Crystal & Symmetry & Case & Functional & Remark & E$_f$ [eV/atom] & experiment \\
\hline
PdPt$_3$GeSi$_3$ & Pm & - & DFT-PBE & - & -0.60 & - \\
MgSc$_2$Si$_2$ & P4mm & - & DFT-PBE & - & -0.05 & - \\
WMo$_2$VO$_8$ & Pmm2 & - & rev-vdW-DF2 & - & -2.14 & - \\
CaCuS$_2$ & P4/mmm & - & SevenNet-0 (machine-learned potential) & - & -0.96 & - \\
ordered MnGa$_{0.75}$Al$_{0.25}$ & Pmmm & - & MACE-MPA-0 (machine-learned potential) & - & -0.19 & - \\
WMoS4 & - & sheet & DFT (r2SCAN) & doubtful: it includes the strain energy of another functional's geometry & -0.78 & - \\
Ni$_3$Ir & Pmm2 & - & DFT-PBEsol & - & 0.05 & - \\
ordered Al$_{0.5}$Ga$_{0.5}$Bi & P$\bar{4}$m2 & - & TPSS & doubtful: it includes the strain energy of another functional's geometry & 0.11 & - \\
NaCuInS$_3$ & Imm2 & - & DFT (r2SCAN) & doubtful: it includes the strain energy of another functional's geometry & -0.53 & - \\
ZrMoSi & P$\bar{6}$2m & - & TPSS & doubtful: it includes the strain energy of another functional's geometry & -0.68 & - \\
LaFe$_2$Ge$_2$ & I4/mmm & - & DFT (r2SCAN) & doubtful: a missing or small moment may come from starting with too little spin, or none & -0.28 & - \\
YNiGe$_3$ & Cmmm & - & DFT-PBE & doubtful: it includes the strain energy of another functional's geometry & -0.58 & - \\
VTa$_2$NbO$_8$ & Cmmm & - & DFT-PBEsol & - & -2.68 & - \\
TiSn$_2$ & I4/mcm & - & DFT (r2SCAN) & - & -0.19 & - \\
InAlAsSb & R3m & - & DFT-PBEsol & - & -0.14 & - \\
Sc2YGaSiO8 & Cm & - & DFT (r2SCAN) & doubtful: it includes the strain energy of another functional's geometry & -3.08 & - \\
2H-gallium arsenide & - & - & LAK & - & -0.47 & GaAs (zincblende, F-43m): formation enthalpy = -74 kJ/mol \\
Hf2Si2PI & P4mm & - & DFT-PBE & - & -0.61 & - \\
γ-gallium selenide & R3m & - & PET-MAD-S 1.6 (machine-learned potential) & doubtful: it includes the strain energy of another functional's geometry & -0.69 & GaSe (phase not stated): formation enthalpy = -145 kJ/mol (single crystal, 298.15 K, combustion and synthesis calorimetry) \\
beta-MnAu & - & - & PET-OMat-S (machine-learned potential) & - & -0.05 & - \\
ordered MnSe$_{0.5}$Te$_{0.5}$ & P$\bar{6}$m2 & - & rev-vdW-DF2 & doubtful: it includes the strain energy of another functional's geometry & -0.20 & - \\
CsLiWO$_4$ (cesium lithium tungstate) & I$\bar{4}$ & - & DFT (r2SCAN) & - & -2.43 & - \\
Mo3ReS5Se3 & P3m1 & - & optB88-vdW & doubtful: it includes the strain energy of another functional's geometry & -0.77 & - \\
WMo3N4 & P3m1 & P3m1 order with 12% unlike pairs & DFT-PBE & doubtful: it includes the strain energy of another functional's geometry & -0.39 & - \\